{"compound": "BN", "space_group": "F-43m", "system": "B on N's site, charge 0, spin 1, about Cs symmetry", "method": "r2SCAN on HSE06 geometries", "remark": "such values missed their lab check; the ground state is unsure; not corrected for spin contamination", "ZFS parameter D (spin-spin only) [MHz]": 7843, "unsigned ZFS E value (electron spin dipolar term only) [MHz]": 462}